Calculated properties

Task: estimate the DFT (r2SCAN) result for the (100) surface plane of BaCa2Ru2O7 (space group Cmc21, orthorhombic) (remark: on (100), O next to Ca, H to Ca and O).
Answer: E_a(H2O* dissociation, r2SCAN) 0.07 eV and H2O dissociation TS energy (r2SCAN) -1.06 eV

Task: estimate the DFT (r2SCAN) result for HgWS2 (space group P-6m2, hexagonal).
Answer: magnetic moment per atom 0.00 μB per atom

Q: What does DFT (r2SCAN) give for LaCuGe3 (space group P2/m, monoclinic)?
A: The average volume per atom is 20.2 Å^3/atom.

Task: estimate the r²SCAN+rVV10 result for Nb2MoO6(SO4)2 (space group R-3, rhombohedral).
Answer: computed energy gap 1.83 eV

Q: What does hybrid DFT (HSE06) give for MgNb2Se4 (space group Pbcn, orthorhombic)?
A: The computed energy gap is 0.69 eV.

Q: What does DFT (r2SCAN) give for Cs8(NO2)(N3)7 (space group Pc, monoclinic)?
A: The average volume per atom is 21.6 Å^3/atom.

Task: estimate the DFT (r2SCAN) result for Zr4Tl4C3 (space group R-3m, rhombohedral).
Answer: average volume per atom 19.6 Å^3/atom

Q: What does DFT (r2SCAN) give for Li2CdGeO4 (space group I-42m, tetragonal)?
A: The density ρ is 4.79 g/cc, the energy relative to competing phases is 12 meV per atom and the cohesive energy per atom is 4.36 eV atom⁻¹.

Q: What does the study of a defect (r²SCAN+rVV10, along one configuration coordinate) give for P on S's site in LiAgSiS3 (space group P21/c)?
A: The Huang–Rhys parameter S of the defect center is 6.6.

Q: What does RPBE give for the (001) surface of Co15Ge4Si26 (space group C2/m) (slab: large)?
A: The RPBE ΔE_ads(*H) is -0.14 eV, the RPBE ΔE_ads(*S) is -0.51 eV and the ΔE_H* − ΔE_S* (RPBE) is 0.38 eV.

Task: estimate the DFT (r2SCAN) result for the (110) surface of MgCd2BeS4 (space group Pmn21).
Answer: γ_surf 0.45 J m-2

Task: estimate the DFT (r2SCAN) result for the (11-22) surface plane of WC-type RuB.
Answer: vacuum work function 4.37 eV

Task: estimate the r²SCAN+U+rVV10 result for Cr12Ge6O27Cl4F2 (space group C2, monoclinic).
Answer: magnetic moment per atom 0.00 μB per atom

Q: What does DFT (r2SCAN) give for HfZr3O8 (space group P1, triclinic)?
A: The magnetic moment per atom is 0.00 μB per atom.

Q: What does DFT (r2SCAN) give for the (110) surface plane of CaLu2O4 (space group P4122, tetragonal) (remark: perhaps lowered by a distortion)?
A: The γ_surf is 1.29 J m-2.

Q: What does DFT (r2SCAN) give for the (0001) surface of Cu3Te2Se (space group P-3m1)?
A: The γ_surf is 0.04 J m-2.

Task: estimate the DFT (r2SCAN) result for BeAl2SiN4 (space group I-4, tetragonal).
Answer: magnetic moment per atom 0.00 μB per atom

Q: What does hybrid DFT (HSE06) give for BaIr2S4 (space group P21/m, monoclinic)?
A: The computed smallest direct gap is 2.28 eV.

Task: estimate the DFT (r2SCAN) result for Mo2Pd (space group C2/m, monoclinic) (NM calculation).
Answer: average volume per atom 15.4 Å^3/atom

Q: What does r²SCAN+rVV10 give for KTa6Ni30Cu6Te6 (space group Cmmm, orthorhombic)?
A: The shear elastic modulus is 34 GPa and the elastic modulus is 83 GPa.

Task: estimate the DFT (r2SCAN) result for a dilute Cu dopant in Ti4N3 (space group I4132, cubic).
Answer: ΔH_sol(Cu) 2.76 eV, ΔH_sol(Cu) at saturation 2.79 eV, ΔV_rel(Cu) -0.3 Å3 and excess of the dissolution enthalpy at saturation over its element-referenced value 0.02 eV

Task: estimate the DFT (r2SCAN) result for Ca2YMg2Ge2O8(AsO4) (space group I41/acd).
Answer: density ρ 4.46 g/cc, energy relative to competing phases -10 meV per atom and cohesive energy per atom 5.50 eV atom⁻¹

Q: What does DFT (r2SCAN) give for the (010) surface of CaLa2ZrO6 (space group P21/c)?
A: The γ_surf is 1.09 J m-2.

Task: estimate the DFT (r2SCAN) result for interstitial H in BeInAlSiN4 (space group Pc).
Answer: relaxation volume Ω_rel of an interstitial hydrogen atom 10.1 Å3 and net cell magnetic moment change ΔM for one added H atom 0.00 Bohr magnetons

Q: What does DFT (PBEsol) give for Pr3Si2 (space group R-3, rhombohedral) (remark: 4f moments left out)?
A: The magnetic moment per atom is 0.00 μB per atom.

Task: estimate the hybrid DFT (HSE06) result for HgMnTeO6 (space group P312, trigonal).
Answer: computed smallest direct gap 3.05 eV

Q: What does DFT (r2SCAN) give for Sc6V7C12 (space group R-3, rhombohedral)?
A: The shear elastic modulus is 151 GPa and the elastic modulus is 369 GPa.

Q: What does DFT (r2SCAN) give for LaAcO3 (space group P3m1)?
A: The density ρ is 7.90 g/cc, the energy relative to competing phases is 8 meV per atom and the cohesive energy per atom is 6.83 eV atom⁻¹.

Q: What does hybrid DFT (HSE06) give for YInS2 (space group R-3m)?
A: The computed smallest direct gap is 2.62 eV.

Task: estimate the DFT (r2SCAN) result for Mn2As (space group R-3m, rhombohedral).
Answer: site magnetic moment (max.) 4.03 Bohr magnetons, spontaneous magnetization 0.00 T, magnitude of the spin polarisation of the Fermi-level density of states 0.00 % and energy by which FM order is favored over the best competing order -234 meV per magnetic atom
Experimentally, Mn2As (tetragonal) has an ordered moment of 3.5 μB (powder, for Mn, Mn(II) site, neutron diffraction).

Q: What does a search for hops corrected in HSE06 (with a learned potential, which alone relaxed some or all structures) give for LiMgTiTaO6 (space group R3, rhombohedral) (ion: Cu, by: interstitial, directions: 1)?
A: The HSE06 migration barrier of interstitial Cu along the lowest-energy path is 0.91 eV.

Task: estimate the DFT (r2SCAN) result for Ta49Ni11Si12 (space group P422, tetragonal).
Answer: magnetic moment per atom 0.00 μB per atom